[r2SCAN] fluorine impurity at the Σ5 (310)[001] symmetric tilt boundary in fcc copper, substituting for Cu, 2.47 solute atoms per nm²: nearest-neighbour F–Cu spacing (minimum) = 2.06 Å, Bader charge of the F solute = -0.77 e, Δδ_n (normal expansion, relative to clean GB) = 0.00 Å